Simulation summary

Task: estimate the GGA-PBEsol result for chalcopyrite CuGaTe2 (I-42d, No. 122).
Answer: average volume per atom 26.8 Å3/atom

Task: estimate the vdW-DF-cx result for ZrGe (Cmcm, No. 63).
Answer: mean density of states in a window of roughly ±0.2 eV centred on E_F 0.345 states/eV per atom and mean carrier speed at the Fermi energy 4.201 10⁵ m/s

Q: What does GGA-PBEsol give for Hf2TaCN (R3m, No. 160) (on the lattice of Hf2ZrCN)?
A: The ρ_ab (phonon-limited, 300 K) is 52.65 uOhm cm, the c-axis ρ_e-ph at 300 K is 33.09 uOhm cm, the electron-phonon coupling parameter is 0.373 and the average distance an electron travels between collisions at 300 K is 6.301 nm.

Task: estimate the HSE result for AlB2-type ScZn2 (-1% biaxial strain in the (0001) plane).
Answer: average volume per atom 17.4 Å3/atom